[HSE06] 2H-aluminum nitride, nearest-neighbor B_Al–Zr_Al pair, charge 0, spin 1/2, about C1 symmetry, nucleus: Al with 4 N at 1.87 to 1.94 Å, 2.89 Å from the atom with the most spin (remark: the isotropic part lacks core polarization): principal ²⁷Al hyperfine coupling of smallest magnitude = 1.83 MHz, ²⁷Al principal hyperfine constant Aii (middle in magnitude) = -5.62 MHz, aluminum-27 A-tensor principal value with the largest magnitude = -6.38 MHz